formula  symmetry  case  method  result
Mo1 S5 Se3 W3  Pm, #6  at a pressure of 8 GPa  rev-vdW-DF2  cell length a 5.453 Å; b lattice parameter 3.153 Å; cell length c 11.89 Å; volumetric mass density 8.488 g/cc; mean NN distance 2.422 Å; shortest W–neighbor distance in the first coordination shell 2.388 Å
ScInAlN3  P3m1  +1.5% uniaxial strain along [11-20]  DFT-r2SCAN  cell length a 3.124 Å; cell length c 30.47 Å; volumetric mass density 5.841 g/cc; mean NN distance 2.160 Å; shortest Sc–neighbor distance in the first coordination shell 2.200 Å; longest Sc bond length in the first coordination shell 2.246 Å